Simulation summary

Task: estimate the DFT-r2SCAN result for amorphous In-Zn-O (In:Zn = 5:1) containing one interstitial O₂ molecule (at a void-edge site hosting molecular O₂ (S = 1) at q = 0, neither O coordinated to a metal) (remark: a learned potential made the glass; not checked against measurements, and a related check on crystals missed; one site in one model; in a larger cell the conduction band may take its electrons).
Answer: effective correlation energy U 0.03 eV

Q: What does DFT-r2SCAN give for interstitial O in amorphous In-Ga-O with an In/Ga atomic ratio of 3/1 (site of a peroxide dumbbell at defect charge 0, one O lying 1.96 Å from Ga and 2.20 Å from In, its partner 1.88 Å from Ga and 2.56 Å from In) (remark: a learned potential made the glass; not checked against measurements, and a related check on crystals missed; a single hole may be bound too weakly; one site in one model)?
A: The effective correlation energy U is -0.34 eV.

Q: What does HISS give for a C dangling bond (backed by three Si) near the interface of SiO2 on the polar faces of 4H-SiC (model 2) (0.9 Å into the 4H-SiC from interface 2, the C face, (000-1), of 4H-SiC against SiO2) (remark: one site in one model; the same calculation in HSE06 failed its lab check)?
A: The effective correlation energy U (charge 0) is 2.42 eV.

Task: estimate the DFT-HSE06 result for near-interface H interstitial in GeO₂/Ge(001) (2.4 Å from interface 1 in a-GeO₂, bonded to 1 O for q = +1 and to 1 O for q = -1) (remark: one site in one model; the H stays a proton, with its electrons on the stack's own atoms; its depth differs with its charge; this method missed its lab check).
Answer: effective correlation energy U (charge 0) 0.07 eV